freestanding (011)-oriented ZrO2 thin film 12 cation layers thick, cut from the ferroelectric orthorhombic Pca2_1 phase, polar along c, both faces bare and identified by their as-cleaved polarity by r2SCAN+rVV10 (remark: not checked against measurements; the film left that phase as it relaxed, and what it became depends on the search) -> slab energy in excess of the bulk crystal divided by the total area of both surfaces 1.666 J m⁻², relative energy with the bulk monoclinic (P21/c) phase set to zero 362.6 meV per cation, E_vac(P+ face) − E_vac(P− face) -0.01 eV